Calculated properties

Task: estimate the HSE result for C26H22Br2N2O4 in P-1.
Answer: theoretical least direct gap 4.51 eV and theoretical band gap with spin-orbit coupling 4.43 eV

Task: estimate the HSE result for C13H13F3O2 in P-1.
Answer: theoretical least direct gap 4.96 eV and theoretical band gap with spin-orbit coupling 4.96 eV